{"compound": "MgBe2Zn2S5 (11-20)", "space_group": "R3m", "system": "5.5 Å film", "method": "r²SCAN+D3(BJ)", "remark": "doubtful: it includes the strain energy of another functional's geometry", "surface energy per unit area [J/m2]": 0.69}
{"compound": "Zr3GeO8", "space_group": "I-42m", "system": "Ag on the Ge site (AgGe), 1 in 4", "method": "DD-PBE0", "theoretical energy gap between occupied and unoccupied states [eV]": 2.589, "net spin magnetic moment per cell [μ_B]": 1, "highest spin magnetic moment among all atomic sites [μ_B]": 0.580}
{"compound": "Mg3Ir2PtIn3 (10-10)", "space_group": "P-62m", "system": "6.6 Å film", "method": "TM", "remark": "doubtful: it includes the strain energy of another functional's geometry", "surface energy per unit area [J/m2]": 1.55}
{"compound": "1T-vanadium disulfide", "space_group": "P-3m1", "system": "Te on the vanadium site (Te(V)), 25% Te", "method": "HSE12s", "net spin magnetic moment per cell [μ_B]": 4.101, "highest spin magnetic moment among all atomic sites [μ_B]": 1.806}
{"compound": "K2AgAuS2", "space_group": "C2/m", "method": "TM", "remark": "doubtful: it includes the strain energy of another functional's geometry", "ΔEf [eV per atom]": -0.68}
{"compound": "Pt2Co5Cu", "space_group": "Cmmm", "method": "PBEsol", "bulk modulus B0 [GPa]": 234}
{"compound": "dititanium carbide (Ti2C)", "space_group": "Pnma", "system": "(100) face, 19.8 Å film", "method": "LDA", "electronic density of states near the Fermi level (within about 0.2 eV) [states/eV per atom]": 0.779}
{"compound": "WPd2 (100)", "space_group": "Immm", "system": "6.9 Å film", "method": "HSE06", "work function [eV]": 4.72}
{"compound": "Nb4W3", "space_group": "P1", "system": "neutral W-on-Nb antisite (site 2 of 4), 35-atom cell, W-rich", "method": "SevenNet-l3i5 (machine-learned potential)", "E_form [eV]": -0.23}
{"compound": "Ti8N3O2", "space_group": "C2/m", "system": "(110) surface, 5.0 Å film", "method": "r2SCAN", "theoretical band gap [eV]": 0.00}
{"compound": "BeZn4Te5", "space_group": "R3m", "system": "Bi substituting for Zn (site 3 of 4), 1 in 16", "method": "r²SCAN+D3(BJ)", "ΔE_sub [eV]": 3.08}
{"compound": "Ba4SbAsH2", "space_group": "Imma", "method": "mBEEF", "me* [m₀]": 0.31}
{"compound": "Hf2Ni2GaBi", "space_group": "I-42d", "method": "PBEsol", "elastic-constant Debye temperature TD [K]": 324.0}
{"compound": "Si11C", "space_group": "P-4m2", "system": "Ge on the Si site (GeSi) (site 4 of 6), 1 in 44", "method": "PBEsol", "ΔE_sub [eV]": 0.09}
{"compound": "IrSnSe4", "space_group": "C2/m", "system": "sheet, 2 layers", "method": "optB86b-vdW", "electronic density of states near the Fermi level (within about 0.2 eV) [states/eV per atom]": 0.649}
{"compound": "Ti2MoPd", "space_group": "P4/mmm", "system": "V substituting for Mo, 1 in 8", "method": "HSE06", "electronic density of states near the Fermi level (within about 0.4 eV) [states/eV per atom]": 0.534}
{"compound": "Zr4NbPd3 (110)", "space_group": "P4/mmm", "system": "9.6 Å film", "method": "HSEsol", "remark": "doubtful: it includes the strain energy of another functional's geometry", "surface energy per unit area [J/m2]": 1.78}
{"compound": "CuAg3Zn2Si2S8", "space_group": "P1", "method": "PBEsol", "average volume per atom [Å³ per atom]": 19.5}
{"compound": "ordered Sc4Se2.5S0.5", "space_group": "Immm", "method": "r2SCAN", "ΔEf [eV per atom]": -1.55}
{"compound": "RuIr3", "space_group": "P4/mmm", "system": "(110) surface, 5.7 Å film", "method": "HISS", "remark": "doubtful: it includes the strain energy of another functional's geometry", "surface energy per unit area [J/m2]": 3.82}
{"compound": "ZrTiPdIn", "space_group": "P4mm", "system": "(110) surface, 10.6 Å film", "method": "HSEsol", "electronic density of states near the Fermi level (within about 0.2 eV) [states/eV per atom]": 0.561}
{"compound": "LaCr6S8", "space_group": "R-3", "method": "HSE06", "electronic density of states near the Fermi level (within about 0.4 eV) [states/eV per atom]": 0.278}
{"compound": "Li2LaBiSe4", "space_group": "P2/m", "system": "Sb on the Se site (SbSe) (next to 2 Bi, 1 La and 3 Li), 1 in 16", "method": "r²SCAN+D3(BJ)", "ΔE_sub [eV]": 2.44}
{"compound": "Y2Si2O7", "space_group": "P21/m", "system": "Cr substituting for Si (site 2 of 2), 1 in 8", "method": "r2SCAN", "net spin magnetic moment per cell [μ_B]": 2}